[RPBE] Mg occupying Cu sites at the (211) twin boundary of θ-CuAl2, one solute atom per 0.74 nm² (remark: not checked against measurements; a lower, rearranged form isn't counted): minimum segregation energy over all sites, relative to a substitutional site in bulk CuAl2 (negative if bound) = -0.59 eV